First-principles data

Crystal	Symmetry	Theory	Result
HfTi3N2	Amm2	r2SCAN	B_0 210 GPa
ZrTiPt2Sn2	Pm	r2SCAN	ΔH_f -1.03 eV/atom